DFT results

Compound  Symmetry  Method  Formation energy [eV atom⁻¹]
Nb2CAs MAX phase  P63/mmc, no. 194  r2SCAN meta-GGA  -0.79